DFT results

Pbcn HfO2 (011) slab in vacuum (12 cation layers), clean slab, indexed to a 4.9 × 5.7 × 5.2 Å bulk cell | r²SCAN+rVV10 (remark: not checked against measurements) | average bond length of 2-fold coordinated surface O: 1.97 Å | mean QTAIM charge of surface O with 2 nearest-neighbour cations: -1.25 e | average bond length of 3-fold coordinated surface O: 2.06 Å | mean QTAIM charge of surface O with 3 nearest-neighbour cations: -1.31 e
vacuum-separated ZrO2 (010) slab containing 5 cation layers and constructed from the monoclinic structure (space group P21/c), without adsorbed species | r²SCAN+rVV10 (remark: not checked against measurements; it may have no barrier to the lower form; only metastable) | average metal–oxygen bond distance for O bonded to 2 cations on the side with the lower vacuum level: 1.98 Å | average Bader charge of O bonded to 2 cations at the surface with the lower vacuum level: -1.22 e | average metal–oxygen bond distance for O bonded to 3 cations on the side with the lower vacuum level: 2.19 Å | average Bader charge of O bonded to 3 cations at the surface with the lower vacuum level: -1.37 e
Pbcn Hf0.5Zr0.5O2 (111) slab in vacuum (5 cation layers), layered order with alternate Hf and Zr planes, 4.9 × 5.7 × 5.2 Å reference cell for indices, +1.5% biaxial lattice strain, no surface passivation | r²SCAN+rVV10 (remark: not checked against measurements) | average metal–oxygen bond distance for O bonded to 2 cations on the side with the lower vacuum level: 1.98 Å | average Bader charge of O bonded to 2 cations at the surface with the lower vacuum level: -1.26 e | average metal–oxygen bond distance for O bonded to 3 cations on the side with the lower vacuum level: 2.15 Å | average Bader charge of O bonded to 3 cations at the surface with the lower vacuum level: -1.36 e